{"compound": "Al_N substitution in the TiN(001)/amorphous ZrO2/TiN(001) sandwich containing 5.2 extra O per nm²", "system": "1.8 Å from the electrode's outer plane at interface 1, at a site bonded to 5 Ti, 8.6×10¹³ per cm²", "method": "LAK", "remark": "one site in one model; the defect moves or rebonds away from this site; includes another atom's leaving its site; includes a wider rearrangement of the stack; not checked against measurements", "formation energy at the electrode's Fermi level (against fcc Al and N2 molecules) [eV]": -0.11}